Q: What does r2SCAN give for Ta2WMo (space group Fm-3m)?
A: The lattice constant a is 6.443 Å.

Task: estimate the PBEsol result for a nickel-on-iron substitution (site 2 of 3) in monoclinic Fe3Co (space group #12) (1/24 substitution).
Answer: substitution energy 0.4 eV

Task: estimate the LDA result for rhombohedral Mg8LaSb6 (space group #148) (remark: doubtful: it includes the strain energy of another functional's geometry).
Answer: formation energy -0.5 eV/atom

Q: What does HSE06 give for a nitrogen-on-oxygen substitution (2-fold site) in monoclinic IrCu2O5 (space group #15) (1/30 substitution)?
A: The density of states within about 0.4 eV of the Fermi level is 0.345 states/eV per atom.

Q: What does r²SCAN+SOC give for V2GaC MAX phase?
A: The density of states within about 0.4 eV of the Fermi level is 0.559 states/eV per atom.

Task: estimate the MACE-MPA-0 (machine-learned potential) result for monoclinic CsKNa10As4 (space group #12).
Answer: transverse speed of sound in a polycrystal 1.893 km/s and elastic Debye temperature 197.2 K

Task: estimate the r²SCAN-L result for a neutral silver antisite on the platinum site in tetragonal Pt4Ag5 (space group #139) (Ag-rich limit, 27-atom supercell) (remark: doubtful: it includes the strain energy of another functional's geometry).
Answer: formation energy -0.2 eV

Task: estimate the r2SCAN result for a silicon-on-boron substitution (site 1 of 2) in orthorhombic manganese(II) tetraborate (space group #63) (1/16 substitution).
Answer: lattice constant a 10.96 Å, lattice constant b 6.708 Å, lattice constant c 5.266 Å, mean distance from the doped site to its 4 nearest neighbours 1.633 Å and change in volume per atom 3.002 %

Task: estimate the SCAN+rVV10 result for a neutral Sc-on-Y antisite in YSc2Al3N6 (space group P-3m1) (48-atom cell, from the pure elements) (remark: doubtful: it includes the strain energy of another functional's geometry).
Answer: formation energy -1.1 eV

Task: estimate the r2SCAN result for tetragonal In3NSb2 (space group #119).
Answer: density of states within about 0.4 eV of the Fermi level 0.219 states/eV per atom

Q: What does vdW-DF3-opt1 give for monoclinic As3PTe6 (space group #8)?
A: The energy of mixing from As2Te3 and P2Te3 in the R-3m structure is 3.026 meV/atom.

Task: estimate the vdW-DF result for a (110) film of MgPd2Cu (about 11 Å thick, with Mn for the outermost Cu).
Answer: work function 4.1 eV

Q: What does PBEsol give for a molybdenum-on-niobium substitution in a sheet of PdNb2Te6 (1/6 substitution)?
A: The density of states within about 0.4 eV of the Fermi level is 0.353 states/eV per atom.

Q: What does MACE-MPA-0 (machine-learned potential) give for cubic K3CrH6 (space group #225) (remark: without LO-TO splitting)?
A: The highest zone-center phonon is 1618 cm-1.

Task: estimate the r2SCAN result for Ti12CO3N2 (space group Cmm2).
Answer: formation energy -1.6 eV/atom

Q: What does HSE06 give for orthorhombic InGa2AlP2As2 (space group #42)?
A: The density is 4.482 g/cm³, the mean distance to the nearest neighbour is 2.419 Å, the lattice constant a is 8.009 Å, the lattice constant b is 8.029 Å, the lattice constant c is 11.36 Å and the mean distance from Ga to its 4 nearest neighbours is 2.429 Å.

Task: estimate the rSCAN result for a silicon-on-manganese substitution in G-phase MnAl12 (1/4 substitution) (remark: doubtful: it includes the strain energy of another functional's geometry).
Answer: substitution energy 3.3 eV

Task: estimate the r2SCAN result for an iron-on-manganese substitution in tetragonal TaNbMoMn (space group #99) (1/8 substitution).
Answer: lattice constant a 3.140 Å, lattice constant c 6.277 Å, mean distance from the doped site to its 8 nearest neighbours 2.693 Å and change in volume per atom -0.070 %

Task: estimate the r²SCAN+D3(BJ) result for a two-dimensional crystal of monoclinic In3GaTeSe3 (space group #6) (2-layer stack).
Answer: hole mass (harmonic mean over directions) 3.061 m_e

Task: estimate the HISS result for a lead-on-tantalum substitution in Ta2AlC MAX phase (1/16 substitution).
Answer: density of states within about 0.4 eV of the Fermi level 0.268 states/eV per atom

Task: estimate the TM result for monoclinic ordered Sn0.25Ge0.75Se2 (space group #5) (remark: doubtful: it includes the strain energy of another functional's geometry).
Answer: formation energy -0.3 eV/atom

Task: estimate the r2SCAN result for the (001) surface of PdAu2Al6 (space group Immm) (6.3 Å film).
Answer: surface energy 1.3 J/m2

Q: What does r2SCAN give for V5RhSi2 (space group P-4m2)?
A: The lattice constant a is 4.642 Å and the lattice constant c is 4.731 Å.

Q: What does r²SCAN+D3(BJ) give for the (010) surface of SrGa2Al (space group Pnma) (10.4 Å film) (remark: doubtful)?
A: The density of states within about 0.2 eV of the Fermi level is 0.392 states/eV per atom.